- GeSiC2 in No. 156, neutral interstitial H (H(i)), 36-atom cell: PBEsol M_tot per cell 1 Bohr magnetons, largest atomic spin magnetic moment 0.055 Bohr magnetons
- LuGaO3 in C2/m, neutral Lu vacancy, 30-atom cell: PBEsol M_tot per cell 3 Bohr magnetons, largest atomic spin magnetic moment 0.432 Bohr magnetons
- wurtzite gallium monoarsenide in No. 186, neutral As vacancy (VAs), 36-atom cell: PBE+D3(BJ) (remark: doubtful) M_tot per cell 0.000 Bohr magnetons, largest atomic spin magnetic moment 0.000 Bohr magnetons
- GaAl3O6 in No. 146, neutral Al vacancy (VAl) (site 3 of 3), 40-atom cell: PBEsol (remark: doubtful) M_tot per cell 2.999 Bohr magnetons
- Al5GaN6 in No. 157, Zn-for-Al substitution (ZnAl) (site 2 of 2), 6.67% Zn: LDA M_tot per cell 0.924 Bohr magnetons, largest atomic spin magnetic moment 0.121 Bohr magnetons
- CdAl2HfO6 in No. 164, Ag-for-Cd substitution (AgCd), 1 in 4: PBEsol M_tot per cell 1 Bohr magnetons, largest atomic spin magnetic moment 0.444 Bohr magnetons
- Sc2GaAlO6 in No. 146, Zr-for-Sc substitution (ZrSc) (site 2 of 2), 1 in 8: PBEsol M_tot per cell 0.997 Bohr magnetons, largest atomic spin magnetic moment 0.249 Bohr magnetons
- Mg2ZnO3 in No. 164, N-for-O substitution (NO) (next to 3 Mg and 3 Zn), 1 in 12: PBE M_tot per cell 1 Bohr magnetons, largest atomic spin magnetic moment 0.444 Bohr magnetons
- delafossite silver gallate in No. 166, neutral O interstitial (O(i)), 28-atom cell: vdW-DF2 M_tot per cell 2 Bohr magnetons, largest atomic spin magnetic moment 0.674 Bohr magnetons
- Bi6Te5Se in No. 156, neutral Bi vacancy (VBi) (site 6 of 6), 36-atom cell: LDA (remark: doubtful: the moment doesn't fit the electron count, so bands are partly filled on this k-mesh) M_tot per cell 0.850 Bohr magnetons, largest atomic spin magnetic moment 0.174 Bohr magnetons
- CuGaI4 in No. 82, Sn-for-Ga substitution (SnGa), 1 in 5: PBE M_tot per cell 1 Bohr magnetons, largest atomic spin magnetic moment 0.103 Bohr magnetons
- Ta2O5 in Pmmn, Hf substituting for Ta, 25% Hf: AM05 (remark: doubtful: the moment doesn't fit the electron count, so bands are partly filled on this k-mesh) M_tot per cell 0.507 Bohr magnetons, largest atomic spin magnetic moment 0.170 Bohr magnetons
- InGa4AlAs6 in P3m1, neutral As vacancy (site 1 of 6), 36-atom cell: PBEsol (remark: doubtful) M_tot per cell 0.249 Bohr magnetons, largest atomic spin magnetic moment 0.021 Bohr magnetons
- Sc4In3N7 in No. 12, neutral In vacancy (VIn) (site 2 of 2), 42-atom cell: PBE (remark: doubtful: the moment doesn't fit the electron count, so bands are partly filled on this k-mesh) M_tot per cell 1.853 Bohr magnetons, largest atomic spin magnetic moment 0.318 Bohr magnetons
- CrSiTe3 (chromium silicon tritelluride) in No. 148, P-for-Te substitution (PTe), 1 in 18: rev-vdW-DF2+U (remark: doubtful: the moment doesn't fit the electron count, so bands are partly filled on this k-mesh) M_tot per cell 17.31 Bohr magnetons, largest atomic spin magnetic moment 3.548 Bohr magnetons
- AlBN2 in No. 115, neutral Al vacancy (VAl), 32-atom cell: SCAN M_tot per cell 3 Bohr magnetons, largest atomic spin magnetic moment 0.493 Bohr magnetons
- BN, Si substituting for B in a sheet, 1 in 16: RPBE M_tot per cell 1 Bohr magnetons, largest atomic spin magnetic moment 0.706 Bohr magnetons
- HfGeO4 (hafnium germanate) in No. 88, Bi-for-Ge substitution (BiGe), 1 in 4: revPBE M_tot per cell 0.958 Bohr magnetons, largest atomic spin magnetic moment 0.170 Bohr magnetons
- ScInN2 in No. 166, Pb-for-In substitution (PbIn), under -2% of biaxial strain in the (0001) plane ({111} on the underlying cubic axes), 1 in 7: PBEsol (remark: doubtful) M_tot per cell 0.139 Bohr magnetons, largest atomic spin magnetic moment 0.031 Bohr magnetons
- Zr3SiO8 in No. 215, neutral Zr vacancy (VZr), 48-atom cell: PBEsol M_tot per cell 4.001 Bohr magnetons, largest atomic spin magnetic moment 0.500 Bohr magnetons
- CdZn2S3 in No. 156, As-for-S substitution (AsS) (next to 1 Cd and 3 Zn), 8.33% As: PBE (remark: doubtful: the moment doesn't fit the electron count, so bands are partly filled on this k-mesh) M_tot per cell 0.556 Bohr magnetons, largest atomic spin magnetic moment 0.134 Bohr magnetons
- SbNbO4 in No. 33, Sn-for-Sb substitution (SnSb), 12.5% Sn: LDA M_tot per cell 1.005 Bohr magnetons, largest atomic spin magnetic moment 0.376 Bohr magnetons
- CdI2-type hafnium(IV) sulfide, Sc-for-Hf substitution (ScHf), under +3% of biaxial strain in the (0001) plane, 1 in 9: revPBE (remark: doubtful) M_tot per cell 0.043 Bohr magnetons, largest atomic spin magnetic moment 0.003 Bohr magnetons
- SnGe3SSe3 in No. 6, Ga-for-Ge substitution (GaGe) (next to 1 S and 2 Se), 1 in 12: r2SCAN+rVV10 M_tot per cell 1 Bohr magnetons, largest atomic spin magnetic moment 0.185 Bohr magnetons